First-principles data

1. Cu$_{5}$Au$_{3}$ (#65): r²SCAN calculated bandgap 0.00 eV